Formula	Space group	Case	Theory	Calculated Eg [eV]	experiment
MoSi2-type AlAu2	-	lattice fixed to that of MnAu2	DFT (PBEsol)	0.00	unstrained AlAu2 (phase not stated): band gap 0 eV (metallic, no gap)
NiCu	P-3m1	on the lattice of NiPt	DFT-LDA	0.00	-